Computed values

HSE12 run on Ba2BiLaO6 (C2/m, No. 12), -4.5% uniaxial strain along [010] finished: volume per atom = 16.4 Å3/atom
DFT-LDA run on GeNi2Sc2 (Immm, No. 71), +1% biaxial strain in the (010) plane finished: volume per atom = 14.9 Å3/atom